DFT results

formula, system, functional, remark, result
amorphous Si2N2O, "reaction Si-N + H2O → Si-OH + H-N of one molecule with one Si-N bond, at one 1.88 Å bond picked for a low transition state, with the attacked Si bonded to 4 N, and the leaving N to 3 Si at angles of 89° and 156° to the bond", r2SCAN+rVV10, a learned potential made the glass, zero-point shift in the energy of the molecular precursor state at the bond (free gas and empty glass as reference) 0.08 eV; zero-point vibrational energy correction to the reaction energy (isolated molecule and bare glass as reactants) 0.17 eV
"a-SiOCN (11 at.% H, Si40O40N18C10H14 supercell)", "reaction Si-O + H2O → Si-OH + H-O of one molecule with one Si-O bond, scissile bond of 1.68 Å chosen to give a low-energy transition structure, attacked Si center bearing 2 O and 2 C, departing O 2-fold coordinated by Si with a bond angle of 133°", r2SCAN+rVV10, the glass is a bond-switching model, zero-point shift in the energy of the molecular precursor state at the bond (free gas and empty glass as reference) 0.11 eV
"hydrogenated amorphous silicon, with 10% H (modelled as H12Si108)", "reaction Si-H + H2O → Si-OH + H2 of one molecule with one Si-H bond, at one 1.49 Å bond picked as typical, with the attacked Si bonded to H at 1.49, H at 1.49, Si at 2.30 and Si at 2.30 Å, and the leaving H to 1 Si", r2SCAN+rVV10, a learned potential made the glass; some cells of the glass have a lower form, zero-point shift in the energy of the molecular precursor state at the bond (free gas and empty glass as reference) 0.08 eV; zero-point energy correction to the transition-state energy relative to the free gas and the empty glass -0.05 eV; ΔZPE of reaction (free gas + empty glass → reacted glass + gas-phase by-product) -0.15 eV
non-crystalline GeO2, "reaction Ge-O + H2 → Ge-H + H-O of one molecule with one Ge-O bond, at a typical Ge–O–Ge linkage of 126°, breaking bond 1.76 Å, target Ge bonded to 4 O, leaving O to 2 Ge", r2SCAN+rVV10, a learned potential made the glass, zero-point shift in the energy of the molecular precursor state at the bond (free gas and empty glass as reference) 0.06 eV
Si27C18O45H54 supercell representing low-k OSG (SiCOH) with 2 terminal methyls per 3 Si, "reaction Si-CH3 + H2 → Si-H + CH4 of one molecule with one Si-CH3 bond, single typical site: bond length 1.84 Å, Si under attack with 3 O and 1 C neighbors, departing C with 3 H and 1 Si neighbors and angles to the bond of 110°, 110° and 111°", r2SCAN+rVV10, the glass is a bond-switching model, zero-point shift in the energy of the molecular precursor state at the bond (free gas and empty glass as reference) 0.03 eV; ΔZPE of reaction (free gas + empty glass → reacted glass + gas-phase by-product) 0.19 eV
a-SiN:H with 20 at.% H (Si44N62H26 model), "reaction Si-H + H2S → Si-SH + H2 of one molecule with one Si-H bond, local environment of one 1.47 Å bond selected for an energetically low transition state: target Si linked to 1 H and 3 N, outgoing H to 1 Si", r2SCAN+rVV10, the glass is a bond-switching model, zero-point shift in the energy of the molecular precursor state at the bond (free gas and empty glass as reference) 0.05 eV; ΔZPE of reaction (free gas + empty glass → reacted glass + gas-phase by-product) -0.10 eV
glassy phosphosilicate network of composition Si32P4O74 with 0.125 P atoms per Si, "reaction P-O + H2 → P-H + H-O of one molecule with one P-O bond, single site picked for low TS energy, d(P–O) = 1.58 Å, attacked P coordination 4 O, leaving O coordination 1 P + 1 Si, ∠P–O–Si = 143°", r2SCAN+rVV10, the glass is a bond-switching model, zero-point shift in the energy of the molecular precursor state at the bond (free gas and empty glass as reference) 0.09 eV; zero-point vibrational energy correction to the reaction energy (isolated molecule and bare glass as reactants) 0.28 eV
organosilicate glass (SiCOH) with CH3/Si = 1 (Si22C22O33H66 model), "reaction Si-CH3 + NH3 → Si-NH2 + CH4 of one molecule with one Si-CH3 bond, a single 1.84 Å bond, picked for its low TS energy, between the attacked Si (bound to 3 O, 1 C) and the leaving C (bound to 3 H, 1 Si, angles to the bond 110°, 111°, 113°)", r2SCAN+rVV10, the glass is a bond-switching model, zero-point shift in the energy of the molecular precursor state at the bond (free gas and empty glass as reference) 0.07 eV; zero-point energy correction to the transition-state energy relative to the free gas and the empty glass -0.04 eV; ΔZPE of reaction (free gas + empty glass → reacted glass + gas-phase by-product) 0.00 eV
"borophosphosilicate glass (Si28B6P4O75, B:P:Si = 3:2:14)", "reaction P-O + NH3 → P-NH2 + H-O of one molecule with one P-O bond, at one 1.56 Å bond selected for a low transition-state energy, attacked P coordinated by 4 O, leaving O by 1 B and 1 P, P–O–B angle 110°", r2SCAN+rVV10, the glass is a bond-switching model; other bonds change too; includes a lasting rearrangement of the glass, zero-point shift in the energy of the molecular precursor state at the bond (free gas and empty glass as reference) 0.14 eV; zero-point vibrational energy correction to the reaction energy (isolated molecule and bare glass as reactants) 0.10 eV
amorphous In2O3, "reaction In-O + H2O → In-OH + H-O of one molecule with one In-O bond, at one 2.02 Å bond picked for a low transition state, with the attacked In bonded to 6 O, and the leaving O to 3 In at angles of 98° and 138° to the bond", r2SCAN+rVV10, a learned potential made the glass; other bonds change too, zero-point shift in the energy of the molecular precursor state at the bond (free gas and empty glass as reference) 0.08 eV
non-crystalline Si4O5N2, "reaction Si-O + NH3 → Si-NH2 + H-O of one molecule with one Si-O bond, single reaction site chosen for low ETS and low E_product, 1.67 Å bond, first shell of attacked Si: 3 O and 1 N, of leaving O: 2 Si, θ(Si–O–Si) = 91°", r2SCAN+rVV10, a learned potential made the glass; other bonds change too; the molecule is no longer intact at the start, zero-point shift in the energy of the molecular precursor state at the bond (free gas and empty glass as reference) 0.17 eV
fluorinated silica glass (SiOF) at 7 at.% F (simulated as Si36F8O68), "reaction Si-F + HCl → Si-Cl + HF of one molecule with one Si-F bond, at one 1.58 Å bond selected for a low transition-state energy, attacked Si coordinated by F (1.58 Å) and three O (1.60, 1.61 and 1.61 Å), leaving F by 1 Si", r2SCAN+rVV10, the glass is a bond-switching model, zero-point shift in the energy of the molecular precursor state at the bond (free gas and empty glass as reference) 0.05 eV; zero-point energy correction to the transition-state energy relative to the free gas and the empty glass 0.00 eV; ΔZPE of reaction (free gas + empty glass → reacted glass + gas-phase by-product) 0.04 eV